Simulation summary

crystal  space group  system  theory  remark  result
cubic Mn4Ir3PtSn4  P-43m  -  PBEsol+DMFT  not the ground state  largest lasting magnetic moment of any d shell in the paramagnetic regime 3.808 μB; highest instantaneous on-site magnetic moment of the d electrons 3.931 μB
ScFeCo2Sb2  Pmn21  -  PBEsol+DMFT  -  largest lasting magnetic moment of any d shell in the paramagnetic regime 2.472 μB; highest instantaneous on-site magnetic moment of the d electrons 2.712 μB
cubic Fe5Al8  I-43m  In_Al (11-fold site), 1 out of 16  PBEsol+DMFT  -  largest lasting magnetic moment of any d shell in the paramagnetic regime 1.590 μB; highest instantaneous on-site magnetic moment of the d electrons 2.180 μB
cubic perovskite SrSiO3  -  Nb_Sr, 1 out of 7  PBEsol+DMFT  -  largest lasting magnetic moment of any d shell in the paramagnetic regime 2.857 μB; highest instantaneous on-site magnetic moment of the d electrons 2.942 μB
SrRuGe3  P63/mmc  (11-20) surface, 6.1 Å film  PBEsol+DMFT  -  largest lasting magnetic moment of any d shell in the paramagnetic regime 0.047 μB; highest instantaneous on-site magnetic moment of the d electrons 1.443 μB; m*/m_band 1.040
D019 Fe3Sn  P63/mmc  W_Fe, 1 out of 18  PBEsol+DMFT  -  largest lasting magnetic moment of any d shell in the paramagnetic regime 2.006 μB; highest instantaneous on-site magnetic moment of the d electrons 2.446 μB
ScVFe4  F-43m  neutral C interstitial, 24-atom cell  PBEsol+DMFT  -  largest lasting magnetic moment of any d shell in the paramagnetic regime 1.214 μB; highest instantaneous on-site magnetic moment of the d electrons 2.163 μB
orthorhombic Mn6Ga5Al  Cmmm  (0 1 0) slab, 5.7 Å thick film  PBEsol+DMFT  -  largest lasting magnetic moment of any d shell in the paramagnetic regime 3.533 μB; highest instantaneous on-site magnetic moment of the d electrons 3.673 μB
cubic Ba2RuAlO6  Fm-3m  neutral V_Ba, 30-atom host supercell  PBEsol+DMFT  not the ground state  largest lasting magnetic moment of any d shell in the paramagnetic regime 2.185 μB; highest instantaneous on-site magnetic moment of the d electrons 2.553 μB
cubic ScMnFe4  F-43m  -  PBEsol+DMFT  -  largest lasting magnetic moment of any d shell in the paramagnetic regime 3.715 μB; highest instantaneous on-site magnetic moment of the d electrons 3.838 μB
tetragonal RhSn2  I4/mcm  As_Sn, x_As = 25%  PBEsol+DMFT  -  largest lasting magnetic moment of any d shell in the paramagnetic regime 0.052 μB; highest instantaneous on-site magnetic moment of the d electrons 1.169 μB
FeSi-type PtAl  -  Mn_Pt, x_Mn = 3.12%  PBEsol+DMFT  -  largest lasting magnetic moment of any d shell in the paramagnetic regime 3.650 μB; highest instantaneous on-site magnetic moment of the d electrons 3.788 μB
trigonal Co2AlSi2  P-3m1  Mg_Co, 1 out of 12  PBEsol+DMFT  -  largest lasting magnetic moment of any d shell in the paramagnetic regime 0.071 μB; highest instantaneous on-site magnetic moment of the d electrons 1.299 μB
PdSbF6  Fm-3m  Pb substituting for Sb, 1 in 4  PBEsol+DMFT  -  largest lasting magnetic moment of any d shell in the paramagnetic regime 1.812 μB; highest instantaneous on-site magnetic moment of the d electrons 1.863 μB
cubic Nb6FeSn  Pm-3  -  PBEsol+DMFT  -  largest lasting magnetic moment of any d shell in the paramagnetic regime 0.774 μB; highest instantaneous on-site magnetic moment of the d electrons 2.065 μB
MnAl  P4/mmm  Ga substituting for Al, 5% Ga  PBEsol+DMFT  -  largest lasting magnetic moment of any d shell in the paramagnetic regime 2.291 μB; highest instantaneous on-site magnetic moment of the d electrons 2.784 μB
tetragonal TiCoGe2  P4/nmm  -  PBEsol+DMFT  -  largest lasting magnetic moment of any d shell in the paramagnetic regime 0.148 μB; highest instantaneous on-site magnetic moment of the d electrons 1.623 μB; m*/m_band 1.252
ZrCoPt2  I4/mmm  neutral Zr vacancy, 36-atom cell  PBEsol+DMFT  -  largest lasting magnetic moment of any d shell in the paramagnetic regime 1.555 μB; highest instantaneous on-site magnetic moment of the d electrons 1.845 μB
tetragonal CrTiZrN3  I4mm  B_N (next to 4 Cr, 1 Ti and 1 Zr), 1 out of 15  PBEsol+DMFT  -  largest lasting magnetic moment of any d shell in the paramagnetic regime 2.578 μB; highest instantaneous on-site magnetic moment of the d electrons 2.886 μB
tetragonal MnCo5  P4/mmm  -  PBEsol+DMFT  -  largest lasting magnetic moment of any d shell in the paramagnetic regime 0.887 μB; highest instantaneous on-site magnetic moment of the d electrons 2.250 μB; m*/m_band 1.973
monoclinic KFeAlH6  C2  -  PBEsol+DMFT  -  largest lasting magnetic moment of any d shell in the paramagnetic regime 0.032 μB; highest instantaneous on-site magnetic moment of the d electrons 1.298 μB
cubic Pd2NiZn  Fm-3m  neutral Ni_Pd, 32-atom host supercell  PBEsol+DMFT  -  largest lasting magnetic moment of any d shell in the paramagnetic regime 0.832 μB; highest instantaneous on-site magnetic moment of the d electrons 1.025 μB
clinopyroxene CaFeGe2O6  -  (0 0 1) slab, 10.4 Å thick film  PBEsol+DMFT  -  largest lasting magnetic moment of any d shell in the paramagnetic regime 3.869 μB; highest instantaneous on-site magnetic moment of the d electrons 3.887 μB
V2CdCl6  C2/m  Nb substituting for V, 1 in 6  PBEsol+DMFT  not the ground state  largest lasting magnetic moment of any d shell in the paramagnetic regime 2.970 μB; highest instantaneous on-site magnetic moment of the d electrons 3.046 μB
monoclinic Fe2Se2S  C2  -  PBEsol+DMFT  -  largest lasting magnetic moment of any d shell in the paramagnetic regime 0.355 μB; highest instantaneous on-site magnetic moment of the d electrons 1.675 μB; m*/m_band 1.433
SrMnSi  P4/nmm  -  PBEsol+DMFT  -  largest lasting magnetic moment of any d shell in the paramagnetic regime 2.436 μB; highest instantaneous on-site magnetic moment of the d electrons 2.915 μB
TiCoSi  P-62m  Mn substituting for Ti, 16.7% Mn  PBEsol+DMFT  -  largest lasting magnetic moment of any d shell in the paramagnetic regime 2.030 μB; highest instantaneous on-site magnetic moment of the d electrons 2.656 μB
monoclinic Ti8C2N  C2/m  (0 0 1) slab, 4.5 Å thick film  PBEsol+DMFT  -  largest lasting magnetic moment of any d shell in the paramagnetic regime 0.278 μB; highest instantaneous on-site magnetic moment of the d electrons 1.613 μB; m*/m_band 1.254
trigonal Mn2RuC6N6  P-31m  neutral N_C, 30-atom host supercell  PBEsol+DMFT  -  largest lasting magnetic moment of any d shell in the paramagnetic regime 4.793 μB; highest instantaneous on-site magnetic moment of the d electrons 4.815 μB
cubic ScFe4Ga  F-43m  Nb_Sc, 1 out of 4  PBEsol+DMFT  -  largest lasting magnetic moment of any d shell in the paramagnetic regime 1.442 μB; highest instantaneous on-site magnetic moment of the d electrons 2.199 μB
orthorhombic MnAu2Ga  Pmmm  neutral Ga_Mn, 32-atom host supercell  PBEsol+DMFT  -  largest lasting magnetic moment of any d shell in the paramagnetic regime 3.770 μB; highest instantaneous on-site magnetic moment of the d electrons 3.867 μB
tetragonal SrIrCoSi2  I-4m2  (1 0 0) slab, 4.0 Å thick film  PBEsol+DMFT  -  largest lasting magnetic moment of any d shell in the paramagnetic regime 0.590 μB; highest instantaneous on-site magnetic moment of the d electrons 1.445 μB; m*/m_band 1.628